DFT results

| Crystal | Symmetry | System | Functional | Remark | Result |
|---|---|---|---|---|---|
| GeNb2O6 | C2/c | niobium-site titanium | r²SCAN, against HSE06's band edges | - | defect's donor level, below the conduction-band bottom 1.95 eV; defect's acceptor level, above the valence-band top 0.78 eV; defect's deepest level, from the nearer band edge 0.78 eV; peak of the defect's emission 1.24 eV; defect's classical barrier to capture 0.50 eV |
| TaON | C2/m | interstitial Li | a hydrogen-like model (on r²SCAN's band mass) | a hydrogen-like estimate | defect's donor level, below the conduction-band bottom 0.01 eV; defect's deepest level, from the nearer band edge 0.01 eV |
| Ag2MgGeSe4 | I-4 | germanium-site bismuth | r²SCAN+rVV10, against HSE06's band edges | - | defect's donor level, below the conduction-band bottom 1.17 eV; defect's acceptor level, above the valence-band top 1.00 eV; defect's deepest level, from the nearer band edge 0.58 eV |
| CuInSnSe4 | I-4 | copper self-interstitial | a hydrogen-like model (on r²SCAN's band mass) | a hydrogen-like estimate | defect's donor level, below the conduction-band bottom 0.01 eV; defect's deepest level, from the nearer band edge 0.01 eV |
| TiGeTe6 | C2/m | copper at an interstitial site | r²SCAN+rVV10, against HSE06's band edges | - | defect's donor level, below the conduction-band bottom 0.04 eV; defect's acceptor level, above the valence-band top 0.52 eV; defect's deepest level, from the nearer band edge 0.04 eV |
| Cu2CdGeSeS3 | Cm | zinc at an interstitial site | r²SCAN, against HSE06's band edges | - | defect's donor level, below the conduction-band bottom 0.68 eV; defect's deepest level, from the nearer band edge 0.68 eV |
| Ag2CdSnSe3S | Cm | interstitial Ag | a hydrogen-like model (on r²SCAN+rVV10's band mass) | a hydrogen-like estimate | defect's donor level, below the conduction-band bottom 0.01 eV; defect's deepest level, from the nearer band edge 0.01 eV |
| CdI2-type SiS2 | P-3m1 | Sb on Si's site | r²SCAN+rVV10, against HSE06's band edges | - | defect's donor level, below the conduction-band bottom 0.90 eV; defect's deepest level, from the nearer band edge 0.90 eV |
| anti-Ruddlesden–Popper Ca4Bi2O | - | silver at an interstitial site | a hydrogen-like model (on r²SCAN+rVV10's band mass) | a hydrogen-like estimate | defect's donor level, below the conduction-band bottom 0.01 eV; defect's deepest level, from the nearer band edge 0.01 eV |
| Li5TaO5 | C2/m | tantalum-site molybdenum | r²SCAN, against HSE06's band edges | - | defect's donor level, below the conduction-band bottom 2.32 eV; defect's acceptor level, above the valence-band top 3.88 eV; defect's deepest level, from the nearer band edge 2.32 eV |
| monoclinic GeP | C2/m | interstitial Mg | r²SCAN+rVV10, against HSE06's band edges | - | defect's donor level, below the conduction-band bottom 0.52 eV; defect's deepest level, from the nearer band edge 0.52 eV |
| In7AlSb8 | F-43m | zinc at an interstitial site | r²SCAN+rVV10, against HSE06's band edges | - | defect's donor level, below the conduction-band bottom 0.13 eV; defect's deepest level, from the nearer band edge 0.13 eV |
| Mg2CdSeS2 | Cmc21 | interstitial F | r²SCAN+rVV10, against HSE06's band edges | - | defect's donor level, below the conduction-band bottom 2.23 eV; defect's acceptor level, above the valence-band top 1.20 eV; defect's deepest level, from the nearer band edge 1.20 eV |
| MgAl2GeN4 | I-42m | selenium at an interstitial site | r²SCAN, against HSE06's band edges | - | defect's donor level, below the conduction-band bottom 2.32 eV; defect's acceptor level, above the valence-band top 4.26 eV; defect's deepest level, from the nearer band edge 2.32 eV |
| Bi3InO6 | R-3 | nickel at an interstitial site | r²SCAN, against HSE06's band edges | - | defect's donor level, below the conduction-band bottom 1.05 eV; defect's deepest level, from the nearer band edge 1.05 eV |
| ZnIn2GeN4 | I-42m | C on N's site | r²SCAN, against HSE06's band edges | - | defect's donor level, below the conduction-band bottom 0.94 eV; defect's acceptor level, above the valence-band top 1.14 eV; defect's deepest level, from the nearer band edge 0.59 eV |
| Sn2OF5 | C2/m | interstitial H | r²SCAN, against HSE06's band edges | - | defect's donor level, below the conduction-band bottom 0.92 eV; defect's deepest level, from the nearer band edge 0.92 eV; formation energy of interstitial H⁺ at the valence-band top -1.13 eV |
| Zn3TeSe2 | Cc | interstitial Na | a hydrogen-like model (on r²SCAN+rVV10's band mass) | a hydrogen-like estimate | defect's donor level, below the conduction-band bottom 0.02 eV; defect's deepest level, from the nearer band edge 0.02 eV |
| Ag2Al2Se3S | C2 | aluminum-site beryllium | r²SCAN, against HSE06's band edges | - | defect's donor level, below the conduction-band bottom 2.27 eV; defect's deepest level, from the nearer band edge 0.24 eV; defect's acceptor level, above the valence-band top 0.24 eV |
| As4S4 | C2/c | zinc at an interstitial site | r²SCAN+rVV10, against HSE06's band edges | - | defect's donor level, below the conduction-band bottom 1.40 eV; defect's deepest level, from the nearer band edge 0.96 eV |
| wurtz-stannite Ag2CdSiS4 | - | carbon at an interstitial site | r²SCAN, against HSE06's band edges | - | defect's donor level, below the conduction-band bottom 1.88 eV; defect's acceptor level, above the valence-band top 1.67 eV; defect's deepest level, from the nearer band edge 0.53 eV |
| hexagonal La2O3 | - | silver at an interstitial site | r²SCAN, against HSE06's band edges | - | defect's donor level, below the conduction-band bottom 1.08 eV; defect's deepest level, from the nearer band edge 1.08 eV |
| Ag2GeSeS2 | Cmc21 | Ta on Ag's site | r²SCAN, against HSE06's band edges | - | defect's donor level, below the conduction-band bottom 0.64 eV; defect's acceptor level, above the valence-band top 1.40 eV; defect's deepest level, from the nearer band edge 0.73 eV |
| GaAl2P3 | Cc | phosphorus-site sulfur | a hydrogen-like model (on r²SCAN's band mass) | a hydrogen-like estimate | defect's donor level, below the conduction-band bottom 0.05 eV; defect's deepest level, from the nearer band edge 0.05 eV |
| Ag2Ga2SeS3 | C2 | gallium-site mercury | r²SCAN, against HSE06's band edges | - | defect's donor level, below the conduction-band bottom 1.81 eV; defect's acceptor level, above the valence-band top 0.22 eV; defect's deepest level, from the nearer band edge 0.22 eV |
| Ag2CdSiTeSe3 | Cm | Co on Si's site | r²SCAN+rVV10, against HSE06's band edges | - | defect's donor level, below the conduction-band bottom 1.11 eV; defect's acceptor level, above the valence-band top 0.43 eV; defect's deepest level, from the nearer band edge 0.43 eV |
| Ag3Sn2Ge3P6 | I-43m | hydrogen at an interstitial site | r²SCAN, against HSE06's band edges | - | defect's donor level, below the conduction-band bottom 0.07 eV; defect's deepest level, from the nearer band edge 0.07 eV; defect's acceptor level, above the valence-band top 0.43 eV; formation energy of interstitial H⁺ at the valence-band top 1.39 eV |
| orthorhombic Lu2Mo3O12 | - | molybdenum antisite on the lutetium site | r²SCAN, against HSE06's band edges | - | defect's donor level, below the conduction-band bottom 2.27 eV; defect's acceptor level, above the valence-band top 5.19 eV; defect's deepest level, from the nearer band edge 2.43 eV |
| ZnInGaO4 | R3m | gallium-site mercury | r²SCAN, against HSE06's band edges | - | defect's donor level, below the conduction-band bottom 2.13 eV; defect's acceptor level, above the valence-band top 1.70 eV; defect's deepest level, from the nearer band edge 1.31 eV; peak of the defect's emission 1.08 eV; defect's classical barrier to capture 0.46 eV |
| BaSe3 | P-421m | La on Ba's site | r²SCAN, against HSE06's band edges | - | defect's donor level, below the conduction-band bottom 0.40 eV; defect's deepest level, from the nearer band edge 0.40 eV |
| Mg2Si2As3P | C2 | silicon-site palladium | r²SCAN, against HSE06's band edges | - | defect's donor level, below the conduction-band bottom 1.39 eV; defect's acceptor level, above the valence-band top 1.02 eV; defect's deepest level, from the nearer band edge 0.82 eV; peak of the defect's emission 0.87 eV; defect's classical barrier to capture 1.28 eV |
| In2SbAs | P-4m2 | silver at an interstitial site | a hydrogen-like model (on r²SCAN+rVV10's band mass) | a hydrogen-like estimate | defect's donor level, below the conduction-band bottom 0.00 eV; defect's deepest level, from the nearer band edge 0.00 eV |